| Crystal | Symmetry | Case | Theory | Result |
|---|---|---|---|---|
| Ca2BiNbO6 | C2/m | -3% [010] uniaxial strain | PBEsol | calculated Eg 1.90 eV |
| LuZrSbO6 | P312 | using the LaZrSbO6 cell parameters | PBEsol | shear modulus (VRH average) 55.88 GPa; E_VRH 140.0 GPa; stiffness matrix element C11 210.7 GPa; stiffness matrix element C12 83.00 GPa; stiffness matrix element C13 45.73 GPa |